When an O atom (bonded to 3 Ga; 3.67 Å from the defect) at an O vacancy holding one H (charge +1; as H on metal; the missing O was bonded to 1 In and 2 Ga; nearest metals Ga at 1.9 Å, Ga at 2.1 Å, In at 2.3 Å, Zn at 2.8 Å and Zn at 3.1 Å) in amorphous InGaZnO4 is calculated with r2SCAN meta-GGA (remark: such values missed their lab check; a learned potential made the glass; includes a lasting rearrangement of the glass), the ¹⁷O C_Q is 5.14 MHz and the EFG tensor asymmetry is 0.23.